[DFT (r2SCAN)] TiCoAg2Al2 [No. 38]: density of states within about 0.2 eV of the Fermi level = 0.550 states/eV per atom